First-principles data

AlI3 adsorbed on Al/Ni-terminated NiAl(110) precovered with 8.5 CO per nm², 0.94 nm² cell by rev-vdW-DF2 => internal Al-I bond length of the adsorbate 2.50 angstrom